We ran DFT-r2SCAN on B2 BeTi (partner: Cu(001), face: (1 1 0)) and found that its work of adhesion to Cu(001) by r2SCAN is 3.87 J/m².
When HfTa3C4 (Pm-3m) is calculated with DFT-r2SCAN, the work of adhesion to Cu(001) by r2SCAN is 1.88 J/m² and the wetting ratio with Cu(001) by r2SCAN is 0.54.
When GaV3C (Cmcm) is calculated with DFT-r2SCAN, the work of adhesion to Cu(001) by r2SCAN is 2.85 J/m².
When TaTi3C4 (Pm-3m) is calculated with DFT-r2SCAN, the work of adhesion to Cu(001) by r2SCAN is 1.90 J/m².
When Ba2TaO4 (I4/mmm) is calculated with DFT-r2SCAN, the work of adhesion to Cu(001) by r2SCAN is 1.41 J/m², the energy of the interface with Cu(001) by r2SCAN is 0.73 J/m² and the wetting ratio with Cu(001) by r2SCAN is 0.40.